DFT results

| Formula | Space group | System | Theory | Remark | Result |
|---|---|---|---|---|---|
| the reaction CH2NH* → CHNH* + H* on Mo(111) | - | - | RPBE//rev-vdW-DF2 | - | E_a from the adsorbed reactant 0.60 eV; transition-state energy relative to the gas-phase reactant -1.00 eV |
| amorphous In-Ga-O with In:Ga = 1:2 | - | O atom (bonded to 3 In; to 2 In and 1 Ga without the defect; 1.81 Å from the defect) at an O vacancy (charge +2; the missing O was bonded to 4 In; nearest metals In at 2.0 Å, In at 2.2 Å, In at 2.5 Å, Ga at 3.2 Å and In at 3.5 Å) | LAK on r2SCAN geometries | such values missed their lab check; a learned potential made the glass; includes a lasting rearrangement of the glass | oxygen-17 quadrupolar coupling C_Q 2.77 MHz |
| β-Si3N4 | P63/m | B on Si's site next to C on N's site, charge +1, C1 symmetry, local vibrational mode: the highest of 3 | r2SCAN | may lie within the host's longitudinal optical band | fraction of the mode's kinetic energy localized on the defect's B atom 0.46; squared amplitude of the normalised mass-weighted eigenvector on one N atom at a distance of 1.48 Å from the defect B 0.21; squared amplitude of the normalised mass-weighted eigenvector on one N atom at a distance of 1.49 Å from the defect B 0.05; squared amplitude of the normalised mass-weighted eigenvector on one N atom at a distance of 1.50 Å from the defect B 0.04; angle between the c axis and the displacement of the defect B atom 78 deg |
| free-standing (110) slab of polar orthorhombic (Pca21) ZrO2 with 8 cation layers | - | polar axis ∥ c, biaxial strain ε = -1.5%, uncapped | r2SCAN+rVV10 | not checked against measurements | average Bader charge per cation in cation layer 1 from each surface, both sides averaged 2.59 e; average Bader charge per cation in cation layer 2 from each surface, both sides averaged 2.66 e; average Bader charge per cation in cation layer 3 from each surface, both sides averaged 2.68 e; average Bader charge per cation in cation layer 4 from each surface, both sides averaged 2.68 e |
| InGaZnO4 in the amorphous phase | - | 96 O atoms, quenched structure 4, no defects | r2SCAN | not checked against measurements; a learned potential made the glass | mean O 1s core-level binding-energy shift in the initial-state approximation for the 8 sites coordinated by 2 Ga and 1 Zn, referenced to the mean of all O sites 0.09 eV; mean O 1s core-level binding-energy shift in the initial-state approximation for the 3 sites coordinated by 2 Ga and 2 Zn, referenced to the mean of all O sites 0.64 eV; mean O 1s core-level binding-energy shift in the initial-state approximation for the 5 sites coordinated by 1 Ga and 2 Zn, referenced to the mean of all O sites 0.11 eV; mean O 1s core-level binding-energy shift in the initial-state approximation for the 3 sites coordinated by 1 Ga and 3 Zn, referenced to the mean of all O sites 0.18 eV; mean O 1s core-level binding-energy shift in the initial-state approximation for the 10 sites coordinated by 2 In and 1 Ga, referenced to the mean of all O sites -0.30 eV; initial-state O 1s core-level shift (CLS) averaged over the 7 sites bonded to 2 In, 1 Ga and 1 Zn and referenced to the mean binding energy of all O sites 0.08 eV |
| reaction CH3NCCH2* + O* → CH2CNCH2* + OH* on the Cu(111) surface | - | - | harmonic transition-state theory on optB88-vdW//rev-vdW-DF2 | the same calculation in rev-vdW-DF2 missed its lab check on barriers | base-10 logarithm of the per-site forward rate constant in s⁻¹ at 200 °C and unit coverages 6.4; base-10 logarithm of the per-site forward rate constant in s⁻¹ at 300 °C and unit coverages 7.5; base-10 logarithm of the per-site forward rate constant in s⁻¹ at 400 °C and unit coverages 8.3; lg(k_rev/s⁻¹) at 300 °C, site-normalised, unit coverages 5.0 |
| amorphous In-Ga-Zn-O (In:Ga:Zn = 1:1:4) | - | O atom (bonded to 4 Zn at 1.95 to 1.99 Å), quenched structure 1, no defects | HSE06 on r2SCAN geometries | such values missed their lab check; a learned potential made the glass | oxygen-17 quadrupolar coupling C_Q 2.70 MHz |
| zincblende Si0.5Ge0.5 | - | Ge(i) defect, ordered alloy, lowest-energy configuration for each charge state | HSE06 | not checked against measurements | relaxation volume of the defect with charge +2, electron chemical potential at the VBM 20.1 Å3; relaxation volume at charge +2, Fermi level at the bottom of the conduction band 14.5 Å3; dE_f/dε_∥ ((001) biaxial strain, tension positive, charge state +2, E_F = E_VBM) -138 meV/%; strain derivative of the defect formation energy under uniaxial tension along [110], charge state +2, Fermi level at the VBM -66 meV/% |
| amorphous In-Zn-O with In:Zn = 1:1 | - | O atom (bonded to 4 In; 3.10 Å from the defect) at an O vacancy (charge +2; the missing O was bonded to 2 In and 1 Zn; nearest metals In at 2.0 Å, In at 2.1 Å, Zn at 2.8 Å, Zn at 3.3 Å and Zn at 3.5 Å) | LAK on r2SCAN geometries | such values missed their lab check; a learned potential made the glass | oxygen-17 quadrupolar coupling C_Q -0.80 MHz |
| HfO2(-111) (monoclinic, hydroxylated, 2.3 terminal OH nm⁻² + 2.3 bridging OH nm⁻²) | - | Ta atom (in C10H31N5Ta; bonded to 5 N, and to O of the surface) of reacted Ta(NMe2)5 (turned into C10H31N5Ta (with H from the slab, on Hf and O)), coverage 0.76 × 10¹⁴ cm⁻² | r2SCAN on r2SCAN+rVV10 geometries | other products may be lower | net Bader charge of the tantalum atom in the ground state 2.68 e; Bader charge on core-ionised Ta, counting the hole's positive charge 2.41 e; Bader electrons gained by the adsorbate upon core-hole creation (overestimates the charge transfer) 0.27 |
| amorphous In-Ga-Zn-O (In:Ga:Zn = 2:2:1) | - | O atom (bonded to 2 In and 1 Ga; 1.87 Å from the defect) at interstitial H (charge -1; as a hydroxyl; nearest metals Ga at 2.6 Å, In at 2.6 Å, Ga at 2.6 Å, In at 2.7 Å and Ga at 3.1 Å) | r2SCAN | not checked against measurements; a learned potential made the glass; it may ionize in a larger cell; metals trap two of the electrons, and in HSE06 such forms are almost never as stable as charge +1; without the cell's charged background, about 0.2 eV higher per unit of positive charge; with the core hole its sign may differ | initial-state chemical shift of the O 1s binding energy from its mean in the defect-free film 0.60 eV; O 1s binding energy shift in the initial-state approximation, relative to the same atom without the defect 0.83 eV |
| reaction Co(acac)3* → Co(CH3C(O)CHC(CH2)O)(acac)2* + H* on Al/Co-terminated CoAl(110) | - | acac: acetylacetonate | RPBE//rev-vdW-DF2 | this method puts whole depositions too far uphill; close to its periodic image, so may depend on the cell's size | reaction energy E_rxn, non-interacting separate adsorbates 0.01 eV |